Computed values

When Sc on Pb's site in galena (PbS) (Fm-3m) is calculated with r2SCAN+rVV10, the shortest Sc–S separation, defect charge +1 is 2.64 Å and the displacement of Sc from the lattice site in charge state +1 is 0.01 Å.